{"compound": "CH3NC* dissociation to CH2NC* + H* at the (110) surface of molybdenum", "method": "harmonic transition-state theory on rev-vdW-DF2", "remark": "this method missed its lab check on barriers", "decadic logarithm of the forward rate coefficient in s⁻¹ at 200 °C": 4.0, "decadic logarithm of the forward rate coefficient in s⁻¹ at 300 °C": 5.5, "decadic logarithm of the forward rate coefficient in s⁻¹ at 400 °C": 6.6, "log10 of the backward rate constant in site⁻¹ s⁻¹ at 300 °C and unit coverages": 5.0}